First-principles data

When an ordered monolayer of the amine C6H7N (R-NH2 → RNH2*, R = phenyl) on bare W(110) surface (4.04 molecules/nm², 2 per cell) is calculated with BEEF-vdW on rev-vdW-DF2 geometries (remark: not checked against measurements), the SAM formation energy per molecule vs the unfunctionalized surface and gas-phase precursor (negative if exothermic) is -0.64 eV and the substrate workfunction (WF) before SAM deposition is 5.07 eV.

We ran rev-vdW-DF2 on an ordered monolayer of the alcohol C18H38O (R-OH → RO* + H*, R = octadecyl, H* on a surface anion) on bare monoclinic HfO2(-111) (2.29 molecules per nm², 1 per cell) (remark: not checked against measurements) and found that its SAM formation energy per molecule vs the unfunctionalized surface and gas-phase precursor (negative if exothermic) is -3.01 eV and its areal reaction energy ΔE/A (uncoated surface and gas as reference, ΔE < 0 favorable) is -6.9 eV/nm².

When an ordered monolayer of the sulfonic acid C12H26O3S (R-SO3H → RSO3* + ½ H2, R = dodecyl) on bare TiN(100) surface (3.2 molecules/nm², 2 per cell) is calculated with rev-vdW-DF2 (remark: not checked against measurements), the SAM formation energy per molecule vs the unfunctionalized surface and gas-phase precursor (negative if exothermic) is -3.60 eV, the areal reaction energy ΔE/A (uncoated surface and gas as reference, ΔE < 0 favorable) is -11.5 eV/nm² and the substrate workfunction (WF) before SAM deposition is 3.18 eV.

When an ordered monolayer of the carboxylic acid C13H23F3O2 (R-COOH → RCOO* + H*, R = 12,12,12-trifluorododecyl, H* on a surface anion) on bare α-Al2O3(0001) (2.56 molecules per nm², 1 per cell) is calculated with r2SCAN+rVV10 on rev-vdW-DF2 geometries (remark: not checked against measurements), the SAM formation energy per molecule vs the unfunctionalized surface and gas-phase precursor (negative if exothermic) is -3.12 eV.

We ran BEEF-vdW on rev-vdW-DF2 geometries on an ordered monolayer of the alkene C10H20 (Si-H* + R-CH=CH2 → Si-CH2CH2R*, R = octyl) on (111)-oriented silicon passivated with one hydrogen atom on each topmost atom (5.21 molecules/nm², 2 per cell) (remark: not checked against measurements) and found that its SAM formation energy per molecule vs the unfunctionalized surface and gas-phase precursor (negative if exothermic) is -0.86 eV.

When an ordered monolayer of the thiol C12H26S (R-SH → RS* + ½ H2, R = dodecyl) on bare Ru(0001) surface (3.97 molecules/nm², 1 per cell) is calculated with rev-vdW-DF2 (remark: not checked against measurements), the SAM formation energy per molecule vs the unfunctionalized surface and gas-phase precursor (negative if exothermic) is -3.13 eV, the areal reaction energy ΔE/A (uncoated surface and gas as reference, ΔE < 0 favorable) is -12.4 eV/nm² and the substrate workfunction (WF) before SAM deposition is 5.34 eV.

When an ordered monolayer of the phosphonic acid C8H19O3P (R-PO(OH)2 → RPO3H* + ½ H2, R = octyl) on bare Au(111) surface (3.43 molecules/nm², 1 per cell) is calculated with r2SCAN+rVV10 on rev-vdW-DF2 geometries (remark: not checked against measurements; without the herringbone reconstruction), the SAM formation energy per molecule vs the unfunctionalized surface and gas-phase precursor (negative if exothermic) is -1.13 eV and the substrate workfunction (WF) before SAM deposition is 5.26 eV.

When an ordered monolayer of the alcohol C12H26O (R-OH → RO* + ½ H2, R = dodecyl) on bare Mo(110) surface (4.77 molecules/nm², 1 per cell) is calculated with rev-vdW-DF2 (remark: not checked against measurements), the SAM formation energy per molecule vs the unfunctionalized surface and gas-phase precursor (negative if exothermic) is -2.55 eV, the areal reaction energy ΔE/A (uncoated surface and gas as reference, ΔE < 0 favorable) is -12.2 eV/nm² and the substrate workfunction (WF) before SAM deposition is 4.83 eV.

We ran rev-vdW-DF2 on an ordered monolayer of the thiol C10H5F17S (R-SH → RS* + ½ H2, R = 1H,1H,2H,2H-perfluorodecyl) on bare Cu(111) surface (2.6 molecules/nm², 1 per cell) (remark: not checked against measurements; without the metal adatoms that real thiolates bind) and found that its SAM formation energy per molecule vs the unfunctionalized surface and gas-phase precursor (negative if exothermic) is -1.58 eV and its areal reaction energy ΔE/A (uncoated surface and gas as reference, ΔE < 0 favorable) is -4.1 eV/nm².

When an ordered monolayer of the carboxylic acid C7H6O2 (R-COOH → RCOO* + H*, R = phenyl, H* on a surface anion) on adsorbate-free monoclinic WO₃(001) surface (3.69 molecules/nm², 2 per cell) is calculated with BEEF-vdW on rev-vdW-DF2 geometries (remark: not checked against measurements; protons moved, so the layer isn't quite the equation's product), the SAM formation energy per molecule vs the unfunctionalized surface and gas-phase precursor (negative if exothermic) is -1.02 eV.

When an ordered monolayer of the silanetriol C7H10O3Si (O-H* + R-Si(OH)3 → O-Si(OH)2R* + H2O, R = benzyl) on low-cristobalite SiO₂(101) with single (non-geminal) silanols at an areal density of 4.9 nm⁻² (4.9 molecules/nm², 2 per cell) is calculated with r2SCAN+rVV10 on rev-vdW-DF2 geometries (remark: not checked against measurements; the silanes aren't cross-linked), the SAM formation energy per molecule vs the unfunctionalized surface and gas-phase precursor (negative if exothermic) is -0.95 eV.

We ran rev-vdW-DF2 on an ordered monolayer of the thiol C12H23F3S (R-SH → RS* + H*, R = 12,12,12-trifluorododecyl, H* on a surface anion) on clean anatase TiO₂(101) surface (3.45 molecules/nm², 2 per cell) (remark: not checked against measurements; protons moved, so the layer isn't quite the equation's product) and found that its SAM formation energy per molecule vs the unfunctionalized surface and gas-phase precursor (negative if exothermic) is -1.71 eV and its areal reaction energy ΔE/A (uncoated surface and gas as reference, ΔE < 0 favorable) is -5.9 eV/nm².

When an ordered monolayer of the thiol C8H18S (R-SH → RS* + H*, R = octyl, H* on a surface anion) on bare AlN(10-10) surface (2.59 molecules/nm², 2 per cell) is calculated with rev-vdW-DF2 (remark: not checked against measurements), the SAM formation energy per molecule vs the unfunctionalized surface and gas-phase precursor (negative if exothermic) is -3.59 eV and the areal reaction energy ΔE/A (uncoated surface and gas as reference, ΔE < 0 favorable) is -9.3 eV/nm².

We ran r2SCAN+rVV10 on rev-vdW-DF2 geometries on an ordered monolayer of the carboxylic acid C12H24O3 (R-COOH → RCOO* + H*, R = 11-hydroxyundecyl, H* on a surface anion) on bare Cu2O(111) (4.84 molecules per nm², 3 per cell) (remark: not checked against measurements; a non-stoichiometric surface may be more stable; not every molecule is bonded to the surface; protons moved, so the layer isn't quite the equation's product; includes a rearrangement of the surface) and found that its SAM formation energy per molecule vs the unfunctionalized surface and gas-phase precursor (negative if exothermic) is -2.37 eV.

We ran BEEF-vdW on rev-vdW-DF2 geometries on an ordered monolayer of the sulfonic acid C12H26O3S (R-SO3H → RSO3* + H*, R = dodecyl, H* on a surface anion) on adsorbate-free monoclinic ZrO₂(-111) surface (4.51 molecules/nm², 2 per cell) (remark: not checked against measurements) and found that its SAM formation energy per molecule vs the unfunctionalized surface and gas-phase precursor (negative if exothermic) is -2.34 eV.

When an ordered monolayer of the phosphonic acid C12H27O3P (R-PO(OH)2 → RPO3* + H2, R = dodecyl) on bare Ta(110) (4.35 molecules per nm², 1 per cell) is calculated with rev-vdW-DF2 (remark: not checked against measurements), the SAM formation energy per molecule vs the unfunctionalized surface and gas-phase precursor (negative if exothermic) is -4.72 eV, the areal reaction energy ΔE/A (uncoated surface and gas as reference, ΔE < 0 favorable) is -20.5 eV/nm² and the substrate workfunction (WF) before SAM deposition is 4.98 eV.

We ran r2SCAN+rVV10 on rev-vdW-DF2 geometries on an ordered monolayer of the thiol C11H24OS (R-SH → RS* + ½ H2, R = 11-hydroxyundecyl) on bare Co(0001) (3.81 molecules per nm², 1 per cell) (remark: not checked against measurements) and found that its SAM formation energy per molecule vs the unfunctionalized surface and gas-phase precursor (negative if exothermic) is -2.60 eV and its substrate workfunction (WF) before SAM deposition is 5.12 eV.